Computed values

1. WC (space group P-6m2), WC prototype, isotropic in-plane tensile strain in (11-20), out-of-plane dimension relaxed: r2SCAN meta-GGA biaxial elastic modulus M at small strain 925 GPa
2. PtAl2 (space group Fm-3m), fluorite structure, equibiaxial tensile strain in the (110) plane, relaxed along the plane normal: r2SCAN meta-GGA biaxial elastic modulus M at small strain 195 GPa